Calculated properties

According to r²SCAN, NbTiMg7O6N3 (P3m1, No. 156) has a crystal density of 4.33 g cm⁻³, an E_hull (compound itself excluded from the hull) of 37 meV per atom, an E_coh of 5.50 eV per atom and a DOS at EF of 0.09 per eV per atom.
At the r²SCAN level, Gd3PSe3 (Pm-3m) shows a crystal density of 6.42 g cm⁻³, an E_hull (compound itself excluded from the hull) of 75 meV per atom and an E_coh of 5.26 eV per atom.
According to r2SCAN+rVV10, CdPbSiS4 (Fdd2, No. 43) has a crystal density of 4.78 g cm⁻³, an E_hull (compound itself excluded from the hull) of 2 meV per atom and an E_coh of 3.85 eV per atom.
According to r²SCAN, Ni5Ge3 (P63/mcm) has a crystal density of 8.65 g cm⁻³, an E_hull (compound itself excluded from the hull) of 82 meV per atom, an E_coh of 4.55 eV per atom and a DOS at EF of 0.42 per eV per atom.